Calculated properties

- monoclinic Be6Cd2Zn4Te11Br (Cm), middle pair: PBEsol pair association energy (negative favors association) -0.857 eV
- monoclinic WTaAs3(100) surface (C2/m), 16.6 Å thick film: r2SCAN D(E) averaged from about 0.2 eV below to about 0.2 eV above EF 0.464 states/eV per atom